formula	symmetry	functional	G0W0 band narrowing at the Fermi level (r2SCAN starting point) [%]	width of the occupied bands in r²SCAN-based single-shot GW [eV]	quasiparticle residue ZF at the Fermi surface in G₀W₀ starting from r2SCAN
antimony tetroxide (SbO2)	Fd-3m, no. 227	G₀W₀@r²SCAN	-3	11.65	0.55
HgSbTeO6	P312, no. 149	G₀W₀@r²SCAN	-9	3.00	0.61